Computed values

r²SCAN run on Zn at the coincidence interface of Cu(111) with Ta-terminated trigonal Ta2N(0001), most stable site, one solute atom per 0.72 nm², matched at 13:9 surface cells, rotated by 13.9°, Ta2N strained by -1.2% and -1.2% (remark: an idealized interface, with no sites tried inside the Ta2N) finished: shortest Zn-Cu distance from the solute = 2.55 Å, Bader partial charge of the Zn impurity atom = 0.24 e, Voronoi volume of the Zn solute = 12.0 Å³
r²SCAN run on Zn_Al at the (101)[010] symmetric tilt grain boundary in θ-CuAl2, most stable site, one solute atom per 0.92 nm² (remark: a lower structure of the clean boundary exists) finished: shortest Zn-Cu distance from the solute = 2.41 Å, shortest Zn-Al distance from the solute = 2.60 Å, Bader partial charge of the Zn impurity atom = -0.33 e, Voronoi volume of the Zn solute = 14.3 Å³
r²SCAN run on Zn at a Σ = 5 (001) twist boundary in fcc Cu, most stable site, one solute atom per 0.64 nm² finished: shortest Zn-Cu distance from the solute = 2.62 Å, Bader partial charge of the Zn impurity atom = 0.27 e, Voronoi volume of the Zn solute = 13.2 Å³